| formula | space group | system | functional | remark | share of the ballistic conductance (layer 7 from the top, Nb) [%] | share of the ballistic conductance (layer 8 from the top, Si) [%] | share of the ballistic conductance (layer 9 from the top, Si) [%] | share of the ballistic conductance (layer 10 from the top, Si) [%] | share of the ballistic conductance (layer 11 from the top, Si) [%] | share of the ballistic conductance (layer 12 from the top, Si) [%] |
|---|---|---|---|---|---|---|---|---|---|---|
| niobium silicide NbSi₂ | P6₂22, #180 | unsupported (10-11) film with a thickness of 0.78 nm, made, 20 atomic planes thick, silicon outermost on each side, initially 0.67 Å from the silicon plane beneath, conduction along [1-210] at 300 K, decomposed by atomic-sphere weights | r2SCAN | partly reconstructed from the ideal cut | 12.4 | 0.8 | 0.8 | 0.8 | 0.9 | 1.0 |